Compound	Theory	Shortest interatomic distance to H at the top of the lowest hopping barrier [Å]	Height above the topmost atom of the clean surface at the saddle point of the lowest-barrier hop [Å]	q_Bader at the saddle point of the easiest hop [e]	abs(ms) of the adatom from Hirshfeld partitioning, saddle point of the lowest-barrier hop [μB]
a single Sn adatom on diamond(111), with one H on each top C atom	r2SCAN+rVV10	2.62	2.23	-0.01	1.74
a single Fe adatom on 4H-SiC(0001), with one H on each top Si atom	r2SCAN+rVV10	1.61	0.29	0.23	2.16